Sc6Al2CN (Fm-3m) by DFT-PBEsol -> electronic DOS in a window of about ±0.2 eV centered on the Fermi energy 0.329 states/eV per atom, Hill-averaged shear modulus GH 90.80 GPa, Young's modulus (Voigt–Reuss–Hill average) 214.3 GPa, elastic constant C11 240.5 GPa, elastic constant C12 47.35 GPa, elastic constant C44 87.14 GPa
Hg2GePbBi4 (I-4) by PET-OMAD-S (machine-learned potential) (remark: without LO-TO splitting) -> top zone-centre optical mode 171 cm-1
Sc4AsSb2Bi (P2/m) by OFR2 (remark: doubtful: it includes the strain energy of another functional's geometry) -> formation energy -1.07 eV/atom
MnPd5 (P-62m) by hybrid DFT (HSE06) (remark: not the ground state) -> theoretical bandgap energy 0.00 eV